DFT results

According to PET-MAD-S 1.6 (machine-learned potential), a (100) slab of AsNbSi (#129) (d_slab = 7.0 Å) has a surface energy γ of 2.0 J/m^2.
According to DFT-PBE, the (11-20) surface of wurtzite AgBr (P63mc) (13.1 Å film) (remark: doubtful: it includes the strain energy of another functional's geometry) has a surface energy γ of 0.1 J/m^2.
Experimentally, Cu (Fm-3m) has a mean surface energy of 1.65 J/m². According to MEAM (force field), a (111) slab of Cu (#225) (d_slab = 12.4 Å) has a surface energy γ of 1.2 J/m^2.
According to PW91, a (110) slab of InLi2Pd (#216) (d_slab = 4.5 Å) has a N(E) within ~0.2 eV of EF of 0.356 states/eV per atom.
According to DFT-PBEsol, a (010) slab of NiSi (#59) (d_slab = 11.5 Å) has an average nearest-neighbor distance ⟨dNN⟩ of 2.310 Å, a film thickness measured between the outermost atomic centers of 9.832 Å and a minimum interatomic distance of 2.258 Å.
At the DFT-PBEsol level, substitutional gallium on the germanium site (Ga_Ge) in CGeSeZn (#24) (+3% biaxial strain in the (100) plane (indexed on the ordered cell), 25% Ga doping) (remark: doubtful) shows an avg. dopant–NN distance (2 neighbors) of 1.996 Å.
According to revPBE, the (11-20) surface of CdZnSeTe (P3m1) (6.4 Å film) has an electron affinity χ of 3.4 eV.
At the MACE-MPA-0 (machine-learned potential) level, Rb3TaO8 (I-42m) shows an incompressibility of 37 GPa.
According to DFT-PBEsol, a (11-20) slab of ordered Ga0.5Al0.5P (#156) (d_slab = 9.6 Å) has an average nearest-neighbor distance ⟨dNN⟩ of 2.331 Å, a film thickness measured between the outermost atomic centers of 8.057 Å and a minimum interatomic distance of 2.290 Å.
According to DFT-PBE, a (100) slab of InLuO3 (#12) (d_slab = 11.7 Å) has a surface energy γ of 0.9 J/m^2.
According to DFT-PBE, ordered AlAs0.75Sb0.25 (#38) (remark: doubtful) has an ε∞ (isotropic average) of 10.53.
Experiment gives In2S3 (β, I41/amd) a band gap of 2.0 eV. At the DFT-HSE06 level, In2S3 (#166) shows a calculated bandgap of 1.5 eV.
Experiment gives F2Sr (Fm-3m) a formation enthalpy of -1218 kJ/mol (298 K). According to revPBE, orthorhombic F2Sr (remark: doubtful: it includes the strain energy of another functional's geometry) has a heat of formation of -3.7 eV/atom.
Experimentally, Cu4Al3 (monoclinic) has a band gap of 0 eV (metallic, no gap). According to DFT-PBEsol, Cu4Al3 (R-3m) has a calculated bandgap of 0.0 eV.
As measured, Ni (Fm-3m) has a mean surface energy of 1.86 J/m² (in ultra high vacuum or helium). At the DFT-PBEsol level, a (001) slab of fcc Ni (d_slab = 3.5 Å) shows a surface energy γ of 2.6 J/m^2.
At the DFT-PBE level, a (11-20) slab of BrCsF6 (#148) (d_slab = 8.0 Å) (remark: doubtful: it includes the strain energy of another functional's geometry) shows a surface energy γ of 0.0 J/m^2.